Computed values

| crystal | case | method | remark | ⁷¹Ga C_Q [MHz] | asymmetry parameter η of the electric field gradient tensor |
|---|---|---|---|---|---|
| InGaZnO4 in the amorphous state | Ga atom (neighbours O at 1.87, 1.89, 2.05 and 2.12 Å; H at 1.56 Å; nearest metal Zn at 2.89 Å; 1.56 Å from the defect) at an O vacancy holding one H (charge -1; as H on metal; the missing O was bonded to 1 In and 3 Ga; nearest metals Ga at 2.0 Å, Ga at 2.2 Å, Ga at 2.5 Å, In at 2.5 Å and In at 2.9 Å) | LAK on r2SCAN geometries | such values missed their lab check; a learned potential made the glass; metals trap two of the electrons, and in HSE06 such forms are almost never as stable as charge +1 | -27.8 | 0.62 |